First-principles data

| Formula | System | Method | Remark | Result |
|---|---|---|---|---|
| bare α-Al2O3(0001) | ordered monolayer of the carboxylic acid C12H22O2 (R-COOH → RCOO* + H*, R = undec-10-enyl, H* on a surface anion), 2.56 molecules per nm², 1 per cell | rev-vdW-DF2 | this kind of calculation missed its lab check; such changes were mostly too negative | WF shift vs. uncoated substrate (flat-band vacuum-level step) -1.07 eV |
| clean tungsten (110) surface | ordered monolayer of the alcohol C4H10O (R-OH → RO* + ½ H2, R = butyl), molecular coverage 4.04 nm⁻², 2 per periodic cell | rev-vdW-DF2 | this kind of calculation missed its lab check; such changes were mostly too negative | coating-induced work function change -2.20 eV |
| unmodified TiN (100) surface | ordered monolayer of the phosphonic acid C10H6F17O3P (R-PO(OH)2 → RPO3* + H2, R = 1H,1H,2H,2H-perfluorodecyl), molecular coverage 3.74 nm⁻², 2 per periodic cell | optB88-vdW on rev-vdW-DF2 geometries | this kind of calculation missed its lab check; such changes were mostly too negative; noisy by about 0.05 eV | coating-induced work function change 2.79 eV |
| clean (001) surface of monoclinic HfO$_{2}$ | ordered monolayer of the sulfonic acid C8H18O3S (R-SO3H → RSO3* + H*, R = octyl, H* on a surface anion), molecular coverage 3.79 nm⁻², 1 per periodic cell | rev-vdW-DF2 | this kind of calculation missed its lab check; such changes were mostly too negative | WF shift vs. uncoated substrate (flat-band vacuum-level step) -1.28 eV |
| clean copper (111) surface | ordered monolayer of the thiol C12H26S (R-SH → RS* + ½ H2, R = dodecyl), molecular coverage 3.64 nm⁻², 1 per periodic cell | rev-vdW-DF2 | this kind of calculation missed its lab check; without the metal adatoms that real thiolates bind; such changes were mostly too negative | coating-induced work function change -1.01 eV |
| clean ruthenium (0001) surface | ordered monolayer of the carboxylic acid C11H5F17O2 (R-COOH → RCOO* + ½ H2, R = 1H,1H,2H,2H-perfluorodecyl), molecular coverage 2.27 nm⁻², 1 per periodic cell | rev-vdW-DF2 | this kind of calculation missed its lab check; such changes were mostly too negative | coating-induced work function change -0.72 eV |
| clean molybdenum (110) surface | ordered monolayer of the alcohol C12H26O (R-OH → RO* + ½ H2, R = dodecyl), molecular coverage 4.09 nm⁻², 2 per periodic cell | rev-vdW-DF2 | this kind of calculation missed its lab check; such changes were mostly too negative | coating-induced work function change -1.98 eV |
| clean tantalum (110) surface | ordered monolayer of the phosphonic acid C8H19O3P (R-PO(OH)2 → RPO3H* + ½ H2, R = octyl), molecular coverage 4.35 nm⁻², 1 per periodic cell | r2SCAN+rVV10 on rev-vdW-DF2 geometries | this kind of calculation missed its lab check; such changes were mostly too negative | coating-induced work function change -2.68 eV |